DFT results

RPBE//rev-vdW-DF2 predicts that the reaction 2 Ti(N(CH3)2)2Cl2(g) + 4 SiH2I2(g) → TiSi2(s) + TiCl4(g) + 2 SiI4(g) + 4 CH3NCH2(g) + 6 H2(g) (remark: this method missed its lab check, putting depositions too far uphill) has a reaction energy without zero-point or thermal corrections of 5.22 eV, a reaction free energy at 200 °C with each gas at 1 bar of 0.55 eV, a reaction free energy at 300 °C with each gas at 1 bar of -0.25 eV and a reaction free energy at 400 °C with each gas at 1 bar of -1.06 eV.
optB88-vdW//rev-vdW-DF2 gives the reaction 2 Zn(C2H5)2(g) + WO2Cl2(g) → W(s) + 2 Zn(C2H5)Cl(g) + C2H4(g) + 2 CO(g) + 3 H2(g) (remark: this method missed its lab check, putting depositions too far uphill) a reaction energy without zero-point or thermal corrections of 3.70 eV, a reaction free energy at 200 °C with each gas at 1 bar of -0.15 eV, a reaction free energy at 300 °C with each gas at 1 bar of -0.80 eV and a reaction free energy at 400 °C with each gas at 1 bar of -1.46 eV.